Compound & System & Theory & Remark & ε(+3/+2) − E_VBM, a-InGaZnO4 [eV] \\
\hline
model 2 of the a-SiO2/a-InGaZnO4 interface with a nearby O vacancy and added N & distance from interface 1 into the amorphous InGaZnO4: 1.2 Å & HISS & one site in one model; a metastable level in HSE06; an unsure charge correction; the same calculation in HSE06 missed its lab check & 1.62 \\